Calculated properties

a 5-atom Ni cluster on bare CoSi2(111), ending in a Si-Co-Si trilayer, lowest heaped or upright form by r2SCAN+rVV10 => shortest Ni-Ni distance in the cluster 2.29 Å, shortest adsorbate–Si(surface) distance 2.25 Å, sum of the Bader charges of the cluster atoms -0.31 e, total Hirshfeld spin moment of the cluster 3.5 μ_B, metal–support adhesion energy of the whole cluster, with the free cluster held in its adsorbed shape (positive if bound) 12.91 eV